SnGeO4 in Cmmm, orthorhombic / DFT (PBE) / lattice constant a 6.524 angstrom / cell length b 6.637 angstrom / c-axis lattice parameter 3.077 angstrom
PbGe in F-43m, (110) surface, 13.6 Å film / WC / E_vac − E_F 4.3 eV
WC-type NbN(11-20) surface, 10.3 Å film / r²SCAN+rVV10 (remark: doubtful: it includes the strain energy of another functional's geometry) / surface energy σ 3.6 J/m^2
GaIn3Se3S in Pm, monoclinic / SevenNet-l3i5+D3(BJ) (machine-learned potential) / polycrystalline shear modulus in the Voigt-Reuss-Hill approximation 12.09 GPa / Young's modulus E in the Hill approximation 32.00 GPa / polycrystalline Poisson's ratio ν (Hill average) 0.324
NaK4Cl5 in C2/m, monoclinic / DFT (PBE) / theoretical electronic band gap 5.0 eV
GaIn4P3As2(11-20) surface in R3m, rhombohedral, 4.2 Å film / LAK / theoretical E_g^dir 2.246 eV
ZrTiN in Cmmm, neutral Ti vacancy, 24-atom cell, from the pure elements / DFT (r2SCAN) (remark: doubtful: it includes the strain energy of another functional's geometry) / ΔE_f 3.3 eV
AlAg(11-20) surface in P-6m2, hexagonal, 7.4 Å film / DFT (PBE) / E_vac − E_F 4.2 eV
Sn4S7Se in Cm, monoclinic / SevenNet-l3i5+D3(BJ) (machine-learned potential) / cell volume per atom 23 Å³/atom
La2LuScO6 in R3 / DFT (PBEsol) / cell volume per atom 16 Å³/atom
GaInS3 in R32, rhombohedral, neutral lithium interstitial, 30-atom cell, from the pure elements / PET-OMat-S+D3(BJ) (machine-learned potential) / ΔE_f -1.7 eV
Cu, slab model of the (111) surface, about 10 Å thick, with Ir for the outermost Cu / DFT (PBE) / DOS near E_F (about ±0.2 eV) 0.791 states/eV per atom